MoWRu4Co2 (P-6m2) (+1% biaxial strain in the (0001) plane) was studied in DFT-PBE, where its strain normal to the (0001) plane equals -0.689 %. SnGe2SiO8 (P2/m, No. 10) (+0.5% biaxial strain parallel to (001)) was studied in DFT-PBEsol, where its static dielectric constant equals 13.3.